Simulation summary

Nb4AlC3 MAX phase (+3.6% shear strain between [1-100] and [11-20]) was studied in DFT (PBE), where its average nearest-neighbor distance ⟨dNN⟩ equals 2.270 Å, its min. C–1NN distance equals 2.148 Å and its largest C–ligand distance in the first coordination shell equals 2.269 Å.
Within DFT (PBEsol), TiAgPt2 [P4/mmm] (on the lattice of TiAgAl2) is found to have an average nearest-neighbor distance ⟨dNN⟩ of 2.782 Å and an average Pt-site bond length (12 nearest neighbors) of 2.814 Å.
Within DFT (PBEsol), wurtzite InSb [P6_3mc] (+0.75% shear strain between [0001] and [11-20]) is found to have an average nearest-neighbor distance ⟨dNN⟩ of 2.820 Å, a min. Sb–1NN distance of 2.820 Å and a largest Sb–ligand distance in the first coordination shell of 2.830 Å.
K2CrO4 [Cmcm] (on the lattice of Ag2CrO4) was studied in DFT (PBEsol), where its average nearest-neighbor distance ⟨dNN⟩ equals 1.804 Å and its avg. 1NN shell distance (K site) equals 2.354 Å.
InGaAsSb [Pmm2] (-2.25% uniaxial strain along [010], other dimensions held) was studied in DFT (PBEsol), where its average nearest-neighbor distance ⟨dNN⟩ equals 2.563 Å, its min. In–1NN distance equals 2.620 Å and its largest In–ligand distance in the first coordination shell equals 2.761 Å.
A freestanding sheet of ordered MoSe1.5Te0.5 was studied in DFT (PBE), where its average nearest-neighbor distance ⟨dNN⟩ equals 2.574 Å, its thickness excluding van der Waals radii equals 3.553 Å, its lattice constant a equals 3.378 Å, its b equals 5.839 Å and its average Mo-site bond length (6 nearest neighbors) equals 2.592 Å.
Within PBE+D3(BJ), SnGeSSe3 [Pm] (+2.4% biaxial strain in the (001) plane, other dimensions held) is found to have an average nearest-neighbor distance ⟨dNN⟩ of 2.610 Å, a min. Ge–1NN distance of 2.495 Å and a largest Ge–ligand distance in the first coordination shell of 2.656 Å.
Within DFT (PBE), Pt2NiCuAl4 [Amm2] (+1.5% shear strain between [001] and [010]) is found to have an average nearest-neighbor distance ⟨dNN⟩ of 2.569 Å, a min. Pt–1NN distance of 2.606 Å and a largest Pt–ligand distance in the first coordination shell of 3.087 Å.
Within DFT (PBE), TiO2 [P3_221] (+2.4% biaxial strain in the (0001) plane, other dimensions held) is found to have an average nearest-neighbor distance ⟨dNN⟩ of 1.840 Å, a min. Ti–1NN distance of 1.840 Å and a largest Ti–ligand distance in the first coordination shell of 1.840 Å.
Within DFT (PBEsol), GaAl2N3 [Cmc21] (+1.5% shear strain between [010] and [100]) is found to have an average nearest-neighbor distance ⟨dNN⟩ of 1.898 Å, a min. Ga–1NN distance of 1.947 Å and a largest Ga–ligand distance in the first coordination shell of 1.958 Å.
Sc2CoZn4Pb4 [Pmm2] (on the lattice of Y2CoZn4Pb4) was studied in DFT (PBE), where its average nearest-neighbor distance ⟨dNN⟩ equals 2.872 Å and its avg. 1NN shell distance (Sc site) equals 3.249 Å.
ZnIn6GeN8 [P3m1] (+2.25% shear strain between [1-100] and [0001]) was studied in DFT (PBE), where its average nearest-neighbor distance ⟨dNN⟩ equals 2.039 Å, its min. Zn–1NN distance equals 2.032 Å and its largest Zn–ligand distance in the first coordination shell equals 2.065 Å.